Within HSE06, a C_S center in kesterite CZTS (substitution level 1/16) is found to have a calculated max. energy gap near EF of 0.769 eV, a calculated energy of the lowest unoccupied state relative to the highest occupied state of 0.447 eV, a total spin moment ms of the cell of 0.000 μB and a maximum atom-resolved spin moment of 0.004 μB.
CoPt3 (space group Pm-3m) was studied in optB86b-vdW (remark: doubtful: it includes the strain energy of another functional's geometry), where its formation energy from the elements equals -0.05 eV per atom.
Within r²SCAN, the trigonal Au2In6Sn (10-10) surface (space group P-3m1, trigonal) (16.1 Å slab) is found to have a nearest-neighbor distance averaged over all atoms of 2.846 angstrom, a vertical distance between the film's topmost and bottommost nuclei of 14.87 angstrom and a minimum nearest-neighbour distance of 2.710 angstrom.
Ta6Co12AsP11 (space group P31m) was studied in PBEsol+DMFT, where its largest paramagnetic-state d-shell local moment at long times equals 0.106 μB and its largest instantaneous d-shell magnetic moment equals 1.359 μB.
Within MACE-MPA-0 (machine-learned potential), a neutral C interstitial in Ag5Al4 (space group I4/mmm) (27-atom cell, Al-rich) is found to have a defect formation enthalpy ΔHf of 1.51 eV.
Within GGA-PBEsol, a Si_Ge center in trigonal copper germanium selenide (space group P31m, trigonal) (substitution level 1/6) is found to have a density of states within about 0.4 eV of the Fermi energy of 0.422 states/eV per atom.
the tetragonal BaMgCu (100) surface (space group P4/nmm, tetragonal) (6.5 Å slab) was studied in GGA-PBEsol, where its WF equals 2.85 eV.
A15 trichromium silicide was studied in rev-vdW-DF2, where its density of states within about 0.4 eV of the Fermi energy equals 0.699 states/eV per atom.
Within GGA-PBEsol, a Pt_Ni center in orthorhombic nickel trialuminide (space group Pnma, orthorhombic) (substitution level 1/8) is found to have a density of states within about 0.4 eV of the Fermi energy of 0.289 states/eV per atom.
orthorhombic La4As2TeS (space group Imma, orthorhombic) was studied in GGA-PBEsol, where its density of states within about 0.4 eV of the Fermi energy equals 0.408 states/eV per atom, its shear modulus (VRH average) equals 38.82 GPa, its aggregate Young's modulus Y (VRH) equals 98.69 GPa, its Poisson's ratio from the Hill-averaged bulk and shear moduli equals 0.271, its longitudinal acoustic velocity (polycrystalline average) equals 4.437 km s⁻¹ and its transverse wave speed cT in a polycrystalline solid equals 2.487 km s⁻¹.
A Bi_Sn center in monoclinic SnWO5 (space group C2, monoclinic) (substitution level 1/4) was studied in GGA-PBEsol (remark: doubtful), where its total spin moment ms of the cell equals 0.197 μB and its maximum atom-resolved spin moment equals 0.038 μB.
Within EV93, the orthorhombic HgZnS2 (010) surface (space group Pna2_1, orthorhombic) (15.9 Å slab) is found to have a valence band maximum below the vacuum level of 5.50 eV.